First-principles data

We ran r²SCAN+rVV10 on K7PaP4 (Pmn21) and found that its centre of gravity of the occupied P 3p states with respect to the top of the valence band is -0.75 eV.